DFT results

DFT-r2SCAN run on an interstitial O2 molecule in amorphous Ga-Zn oxide (Ga:Zn = 1:2) (remark: a learned potential made the glass; not checked against measurements, and a related check on crystals missed) finished: standard deviation over sites beside voids of the effective correlation energy U = 0.24 eV